| Formula | System | Functional | Remark | Result |
|---|---|---|---|---|
| gaseous IrCp(C2H4)(CO) | name: carbonyl(cyclopentadienyl)(ethylene)iridium | G0W0@ωB97X-D3(BJ)//ωB97X-D3(BJ) | not checked against measurements | electron binding energy of occupied level 1, numbered downward from the highest with degenerate levels taken together 7.5 eV; electron binding energy of occupied level 2, numbered downward from the highest with degenerate levels taken together 8.1 eV; electron binding energy of occupied level 3, numbered downward from the highest with degenerate levels taken together 9.2 eV; electron binding energy of occupied level 4, numbered downward from the highest with degenerate levels taken together 9.7 eV; electron binding energy of occupied level 5, numbered downward from the highest with degenerate levels taken together 10.7 eV; electron binding energy of occupied level 6, numbered downward from the highest with degenerate levels taken together 11.0 eV |
| gaseous NbF5(NMe3) | name: pentafluoro(trimethylamine)niobium | G0W0@ωB97X-D3(BJ)//ωB97X-D3(BJ) | not checked against measurements | electron binding energy of occupied level 1, numbered downward from the highest with degenerate levels taken together 11.5 eV; electron binding energy of occupied level 2, numbered downward from the highest with degenerate levels taken together 13.8 eV; electron binding energy of occupied level 3, numbered downward from the highest with degenerate levels taken together 14.1 eV; electron binding energy of occupied level 4, numbered downward from the highest with degenerate levels taken together 14.1 eV; electron binding energy of occupied level 5, numbered downward from the highest with degenerate levels taken together 14.6 eV; electron binding energy of occupied level 6, numbered downward from the highest with degenerate levels taken together 14.6 eV |
| gaseous SiF4(PMe3) | name: tetrafluoro(trimethylphosphine)silicon | G0W0@ωB97X-D3(BJ)//ωB97X-D3(BJ) | - | electron binding energy of occupied level 1, numbered downward from the highest with degenerate levels taken together 10.3 eV; electron binding energy of occupied level 2, numbered downward from the highest with degenerate levels taken together 13.0 eV; electron binding energy of occupied level 3, numbered downward from the highest with degenerate levels taken together 13.8 eV; electron binding energy of occupied level 4, numbered downward from the highest with degenerate levels taken together 14.8 eV; electron binding energy of occupied level 5, numbered downward from the highest with degenerate levels taken together 14.8 eV; electron binding energy of occupied level 6, numbered downward from the highest with degenerate levels taken together 15.1 eV |
| gaseous CoH(CO) | name: carbonylhydridocobalt | G0W0@ωB97X-D3(BJ)//ωB97X-D3(BJ) | not checked against measurements | electron binding energy of occupied level 1, numbered downward from the highest with degenerate levels taken together 8.7 eV; electron binding energy of occupied level 2, numbered downward from the highest with degenerate levels taken together 8.8 eV; electron binding energy of occupied level 3, numbered downward from the highest with degenerate levels taken together 9.3 eV; electron binding energy of occupied level 4, numbered downward from the highest with degenerate levels taken together 9.8 eV; electron binding energy of occupied level 5, numbered downward from the highest with degenerate levels taken together 10.3 eV; electron binding energy of occupied level 6, numbered downward from the highest with degenerate levels taken together 10.8 eV |
| gaseous CF2BrI | name: bromodifluoroiodomethane | G0W0@ωB97X-D3(BJ)//ωB97X-D3(BJ) | - | electron binding energy of occupied level 1, numbered downward from the highest with degenerate levels taken together 10.3 eV; electron binding energy of occupied level 2, numbered downward from the highest with degenerate levels taken together 10.6 eV; electron binding energy of occupied level 3, numbered downward from the highest with degenerate levels taken together 11.7 eV; electron binding energy of occupied level 4, numbered downward from the highest with degenerate levels taken together 12.6 eV; electron binding energy of occupied level 5, numbered downward from the highest with degenerate levels taken together 15.2 eV; electron binding energy of occupied level 6, numbered downward from the highest with degenerate levels taken together 15.9 eV |
| gaseous AlCl2(dmae) | name: dichloro(2-dimethylaminoethoxo)aluminium | G0W0@ωB97X-D3(BJ)//ωB97X-D3(BJ) | - | electron binding energy of occupied level 1, numbered downward from the highest with degenerate levels taken together 10.3 eV |
| gaseous SiMe3(nBu) | name: butyltrimethylsilane | G0W0@ωB97X-D3(BJ)//ωB97X-D3(BJ) | - | electron binding energy of occupied level 1, numbered downward from the highest with degenerate levels taken together 10.1 eV; electron binding energy of occupied level 2, numbered downward from the highest with degenerate levels taken together 10.8 eV; electron binding energy of occupied level 3, numbered downward from the highest with degenerate levels taken together 11.8 eV; electron binding energy of occupied level 4, numbered downward from the highest with degenerate levels taken together 12.0 eV; electron binding energy of occupied level 5, numbered downward from the highest with degenerate levels taken together 12.5 eV; electron binding energy of occupied level 6, numbered downward from the highest with degenerate levels taken together 12.6 eV |
| gaseous BiO | name: bismuth monoxide | G0W0@ωB97X-D3(BJ)//ωB97X-D3(BJ) | not checked against measurements | electron binding energy of occupied level 1, numbered downward from the highest with degenerate levels taken together 7.7 eV; electron binding energy of occupied level 2, numbered downward from the highest with degenerate levels taken together 10.0 eV; electron binding energy of occupied level 3, numbered downward from the highest with degenerate levels taken together 10.4 eV; electron binding energy of occupied level 4, numbered downward from the highest with degenerate levels taken together 10.6 eV; electron binding energy of occupied level 5, numbered downward from the highest with degenerate levels taken together 10.9 eV; electron binding energy of occupied level 6, numbered downward from the highest with degenerate levels taken together 11.2 eV |
| gaseous PS2 | name: phosphorus disulfide | G0W0@ωB97X-D3(BJ)//ωB97X-D3(BJ) | not checked against measurements | electron binding energy of occupied level 1, numbered downward from the highest with degenerate levels taken together 9.4 eV; electron binding energy of occupied level 2, numbered downward from the highest with degenerate levels taken together 9.8 eV; electron binding energy of occupied level 3, numbered downward from the highest with degenerate levels taken together 10.3 eV; electron binding energy of occupied level 4, numbered downward from the highest with degenerate levels taken together 12.3 eV; electron binding energy of occupied level 5, numbered downward from the highest with degenerate levels taken together 12.6 eV; electron binding energy of occupied level 6, numbered downward from the highest with degenerate levels taken together 12.9 eV |
| gaseous BCl(OMe) | name: chloro(methoxo)boron | G0W0@ωB97X-D3(BJ)//ωB97X-D3(BJ) | not checked against measurements | electron binding energy of occupied level 1, numbered downward from the highest with degenerate levels taken together 8.6 eV; electron binding energy of occupied level 2, numbered downward from the highest with degenerate levels taken together 11.9 eV; electron binding energy of occupied level 3, numbered downward from the highest with degenerate levels taken together 12.1 eV; electron binding energy of occupied level 4, numbered downward from the highest with degenerate levels taken together 12.4 eV; electron binding energy of occupied level 5, numbered downward from the highest with degenerate levels taken together 13.3 eV; electron binding energy of occupied level 6, numbered downward from the highest with degenerate levels taken together 13.3 eV |
| gaseous Al(EtCp)Me | name: (ethylcyclopentadienyl)(methyl)aluminium | G0W0@ωB97X-D3(BJ)//ωB97X-D3(BJ) | not checked against measurements | electron binding energy of occupied level 1, numbered downward from the highest with degenerate levels taken together 6.2 eV; electron binding energy of occupied level 2, numbered downward from the highest with degenerate levels taken together 8.6 eV; electron binding energy of occupied level 3, numbered downward from the highest with degenerate levels taken together 9.0 eV; electron binding energy of occupied level 4, numbered downward from the highest with degenerate levels taken together 9.2 eV; electron binding energy of occupied level 5, numbered downward from the highest with degenerate levels taken together 10.4 eV; electron binding energy of occupied level 6, numbered downward from the highest with degenerate levels taken together 11.0 eV |
| gaseous BiCl3 | name: bismuth trichloride | G0W0@ωB97X-D3(BJ)//ωB97X-D3(BJ) | - | electron binding energy of occupied level 1, numbered downward from the highest with degenerate levels taken together 11.0 eV |
| gaseous Mo(allyl)2 | name: bis(allyl)molybdenum | G0W0@ωB97X-D3(BJ)//ωB97X-D3(BJ) | not checked against measurements; a ground state's spin is unsure | electron binding energy of occupied level 1, numbered downward from the highest with degenerate levels taken together 6.6 eV; electron binding energy of occupied level 2, numbered downward from the highest with degenerate levels taken together 7.0 eV; electron binding energy of occupied level 3, numbered downward from the highest with degenerate levels taken together 7.0 eV; electron binding energy of occupied level 4, numbered downward from the highest with degenerate levels taken together 7.3 eV; electron binding energy of occupied level 5, numbered downward from the highest with degenerate levels taken together 8.7 eV; electron binding energy of occupied level 6, numbered downward from the highest with degenerate levels taken together 8.9 eV |